Task: estimate the PET-OMat-S (machine-learned potential) result for MnFeNi6 in P4/mmm (-1.2% biaxial strain in the (001) plane).
Answer: E(ε) − E(0) 2.474 meV per atom and average in-plane normal stress (+ tensile, − compressive) -3.067 GPa

Q: What does GGA-PBE give for ordered Ge0.5Si0.5O2 in P21 (+0.75% biaxial strain in the (001) plane)?
A: The E(ε) − E(0) is 0.070 meV per atom and the average in-plane normal stress (+ tensile, − compressive) is 0.372 GPa.

Q: What does PET-OMAD-S (machine-learned potential) give for FeLiP in P4/nmm (+1.5% uniaxial strain along [110])?
A: The E(ε) − E(0) is 1.440 meV per atom and the uniaxial stress (tension positive) is 2.316 GPa.

Task: estimate the GGA-PBEsol result for LaKSiS4 in P21/m (-1.5% uniaxial strain along [100]).
Answer: E(ε) − E(0) 0.684 meV per atom and uniaxial stress (tension positive) -0.524 GPa

Q: What does rigid-ion Morse (force field) give for MnCr2O4 in I41md (+3% biaxial strain in the (100) plane, other dimensions held) (remark: doubtful)?
A: The E(ε) − E(0) is 22.11 meV per atom and the average in-plane normal stress (+ tensile, − compressive) is 10.12 GPa.

Task: estimate the MACE-MPA-0 (machine-learned potential) result for an ultrathin sheet of NbSe2 (+1.5% biaxial strain in its plane).
Answer: E(ε) − E(0) 4.503 meV per atom and mean normal membrane stress (tension positive) 1.360 N/m

Task: estimate the CHGNet 0.3.0 (machine-learned potential) result for ordered Ga0.25Al0.75N in P-43m (+1.8% shear strain between [001] and [110]).
Answer: E(ε) − E(0) 1.248 meV per atom and shear stress component 1.986 GPa

Task: estimate the PET-OMAD-S (machine-learned potential) result for an ultrathin sheet of ReMoS2Te2 (+2.4% uniaxial strain along a shortest lattice vector).
Answer: E(ε) − E(0) 4.369 meV per atom and uniaxial stress as force per unit width (positive for tension) 1.855 N/m

Q: What does PBEsol+D3 give for ordered Ga0.5Al0.5P0.75As0.25 in Amm2 (+1.2% uniaxial strain along [010])?
A: The E(ε) − E(0) is 1.106 meV per atom and the uniaxial stress (tension positive) is 1.433 GPa.

Q: What does MACE-MPA-0 (machine-learned potential) give for ordered In0.25Al0.75N in P3m1 (-1.5% biaxial strain in the (0001) plane)?
A: The E(ε) − E(0) is 6.365 meV per atom and the average in-plane normal stress (+ tensile, − compressive) is -5.811 GPa.

Q: What does revPBE give for half-Heusler CoTiSb (-3% biaxial strain in the (111) plane)?
A: The E(ε) − E(0) is 24.46 meV per atom.

Q: What does PET-OMat-S (machine-learned potential) give for Co3RuGeSi3 in R3 (+0.75% biaxial strain in the (0001) plane)?
A: The E(ε) − E(0) is 1.407 meV per atom and the average in-plane normal stress (+ tensile, − compressive) is 2.498 GPa.